AuSnBi in #156; r2SCAN; incompressibility 40 GPa
MgTeO₄ in #82; PBEsol; incompressibility 10 GPa
Rb₂MgCdAs₂ in #115; PBEsol; incompressibility 25 GPa
GaAl₂BSb₄ in #156; PBEsol; incompressibility 59 GPa
CoCu₂Sn₂ in #187; HSE06; incompressibility 120 GPa
CdZn₄S₄Se in #119; PBEsol; incompressibility 72 GPa
BaS in P63/mmc; r2SCAN; incompressibility 43 GPa [experimental value: BaS (Fm-3m): bulk modulus = 55.6 GPa]
Hf₂ZnC in #194; PET-OMat-S (machine-learned potential); incompressibility 121 GPa
PtCoNi₂Si₂ in #99; PET-OMat-S (machine-learned potential); incompressibility 201 GPa
SrSi₂ in #164; PET-OMat-S (machine-learned potential); incompressibility 54 GPa [experimental value: SrSi2 (SrSi2 type, P4332): bulk modulus = 50.3 GPa]
Ag₂Ir₅ in #139; PET-MAD-S 1.6 (machine-learned potential); incompressibility 193 GPa
Co₄PtNi in #191; EAM (force field); incompressibility 207 GPa
Sc₂In₂AlN₅ in #166; PBEsol; incompressibility 206 GPa
Na₂AuBr in #225; r2SCAN; incompressibility 24 GPa
ScAlN₂ in #129; PBEsol; incompressibility 224 GPa
Mn₅As in #65; MACE-MPA-0 (machine-learned potential); incompressibility 164 GPa
In₂GaAl₂Sb₅ in #44; PET-MAD-S 1.6+D3(BJ) (machine-learned potential); incompressibility 48 GPa
Sr₃Cu₂AgAs₃ in #155; HSE06; incompressibility 57 GPa
Pb₂MgSnTe₄ in #160; PET-MAD-S 1.6 (machine-learned potential); incompressibility 40 GPa
Ru₂IrCuAl₂ in #22; PET-OMAD-S (machine-learned potential); incompressibility 207 GPa
In₅P₄As in #119; LDA; incompressibility 68 GPa
MnNi3Ga2 in P-3m1; SevenNet-0 (machine-learned potential); incompressibility 145 GPa
Hf6TeSe3 in Amm2; rVV10; incompressibility 57 GPa
Pt₅IrSi₃ in #38; PBEsol; incompressibility 226 GPa
TaMoAs₂ in #44; PBEsol; incompressibility 197 GPa
ZrTiN in #65; PBEsol; incompressibility 201 GPa
TaMo3 in P4/mmm; PET-OMAD-S (machine-learned potential); incompressibility 239 GPa
HgGaAlTe₂Se₂ in #5; PBEsol; incompressibility 34 GPa
SnCSi3 in Cm; PET-OMAD-S (machine-learned potential); incompressibility 99 GPa
Ag₅Pb in #155; PBEsol; incompressibility 98 GPa
Hf4GaSnN2 in P-6m2; PBEsol; incompressibility 168 GPa
InVO₂ in #166; PET-OMat-S (machine-learned potential); incompressibility 116 GPa